| Formula | Symmetry | Functional | Calculated lowest direct bandgap [eV] |
|---|---|---|---|
| GaOBr | No. 59 | HSE06+D3(BJ) | 4.194 |